compound & symmetry & system & theory & theoretical E_gap [eV] \\
\hline
AuAgV4S8 & Cm & - & vdW-DF3-opt1 & 0.00 \\
GaHg2LiTe4 & I-42m & - & HSE06 & 1.20 \\
(100)-oriented Zn3Pd surface & I4/mmm & 9.2 Å film & optB88-vdW & 0.00 \\
Hf2TeSeH2I2 & Pm & - & rVV10 & 1.42 \\